DFT results

With DFT-PBEsol, we obtain for La2AlSi2 (Immm) a bulk modulus of 76 GPa.
With DFT-r2SCAN, we obtain for LuFeSi (#129) a volume of 16.5 Å³ per atom.
Calculations on Ni2AgCuIn8 (#89) with vdW-DF2 yield a density of states within about 0.4 eV of the Fermi level of 0.533 states/eV per atom.
With HSE06+D3(BJ), we obtain for CuZrF6 (R-3) a largest spin moment on one atom of 0.884 μB.
Calculations on MgHg2Zn2Te5 (Imm2) with SevenNet-0+D3(BJ) (machine-learned potential) yield a volume of 31.8 Å³ per atom.
Calculations on CaLaGaSn (#38) with AM05 yield a density of states within about 0.2 eV of the Fermi level of 0.557 states/eV per atom and a mean Fermi velocity of 3.020 10⁵ m/s.
With PET-OMat-S (machine-learned potential), we obtain for Nb5WSi4 (P4/mmm) a formation energy of -0.22 eV per atom.
With HSE03, we obtain for a 2D sheet of Pt2SSe3 (remark: doubtful) an ionization potential of 6.39 eV.
Calculations on Na4TiVF10 (#12) with DFT-PBEsol yield a formation energy of -2.95 eV per atom.
Calculations on Ti2Ru2CoCuAl2 (#115) with DFT (LDA) yield a formation energy of -0.62 eV per atom.
With DFT-HSE06, we obtain for CdFe2O4 (#74) a transverse speed of sound in a polycrystal of 3.357 km/s and an elastic Debye temperature of 494.7 K.
Calculations on YHfSb (#129) with WC yield a volume of 24.4 Å³ per atom.